First-principles data

Task: estimate the RPBE//rev-vdW-DF2 result for CH3CH2OH* → CH3CH2O* + H* on Ru(0001) precovered with 2.9 CH2CHCH2/nm² (simulation cell of 1.02 nm² in the surface plane) (remark: any barrier to entering the layer is left out).
Answer: transition-state energy relative to the gas-phase reactant 0.98 eV

Task: estimate the RPBE//rev-vdW-DF2 result for Si2H6 decomposition (Si2H6* → 2 SiH3*) on Si-terminated TaSi2(10-12) predosed with 7.9 CH3O per nm² (simulation cell of 1.53 nm² in the surface plane) (remark: the layer has a lower arrangement that the search missed; the surface itself rearranges; counts from the reactant's rearranged layer; the top may be too high, as its layer is in a higher form than the reactant's; the search may have missed a lower arrangement of the layer; may include a further rebuilding of the surface; any barrier to entering the layer is left out).
Answer: transition-state energy relative to the gas-phase reactant 3.30 eV